DFT results

crystal & symmetry & system & functional & result \\
\hline
PdNiP4 & P2/c & - & r2SCAN+rVV10 & density 5.12 g/cm³; energy above competing phases 36 meV/atom; cohesive energy 4.36 eV/atom \\
Pb2Tl2Ag & P4bm & spin-unpolarized & r2SCAN & density 10.80 g/cm³; cohesive energy 2.47 eV/atom; states at Fermi level 0.488 per eV per atom \\
RuYSi2 & Cmcm & - & r2SCAN & density 5.80 g/cm³; energy above competing phases 41 meV/atom; cohesive energy 5.80 eV/atom; states at Fermi level 0.39 per eV per atom \\
Na4O3H2 & I4/mmm & - & r2SCAN+rVV10 & density 2.09 g/cm³; energy above competing phases 54 meV/atom; cohesive energy 3.36 eV/atom \\